Simulation summary

With DFT-r2SCAN, we obtain for Mg5ZnO6 (P-3m1, No. 164) a m_e* of 0.44 m₀.